Simulation summary

At the DFT (r2SCAN) level, N at the Σ7 (321)[-111] symmetric tilt grain boundary in fcc Ir (one solute atom per 0.83 nm²) (remark: not checked against measurements) shows a ΔEFS, interstitial solute from bulk Ir to the cleaved surface, solute not relocated after cleavage (negative if bound) of -3.17 eV.
At the DFT (r2SCAN) level, N at the coincidence interface of Ir(111) with Si-terminated 3C-SiC(111) (one solute atom per 0.77 nm², matched at 4:3 surface cells, rotated by 30°, SiC strained by 1.9% and 1.9%) (remark: not checked against measurements; an idealized interface, with no sites tried inside the SiC; the conductor would break within itself first; includes a transfer of charge that parted faces wouldn't have) shows a bulk-to-free-surface segregation energy of an interstitial solute, bulk Ir to SiC fracture surface (negative ⇒ segregation favoured) of -3.85 eV.
According to r2SCAN+rVV10, N at the coincidence interface of Ir(111) with two sheets of graphene (one solute atom per 0.83 nm², matched at 13:16 surface cells, rotated by 13.9°, graphene strained by -0.5% and -0.5%) (remark: not checked against measurements; an idealized interface, with no sites tried inside the graphene) has a fracture-surface segregation energy of an interstitial solute relative to bulk Ir, solute on the Ir side (negative if bound) of -3.22 eV.
According to DFT (r2SCAN), C at the coincidence interface of Ir(111) with Ti-terminated TiN(111) (one solute atom per 1.02 nm², matched at 16:13 surface cells, rotated by 13.9°, TiN strained by 0.8% and 0.8%) (remark: not checked against measurements; an idealized interface, with no sites tried inside the TiN; the conductor would break within itself first) has a bulk-to-free-surface segregation energy of an interstitial solute, bulk Ir to TiN fracture surface (negative ⇒ segregation favoured) of -2.66 eV.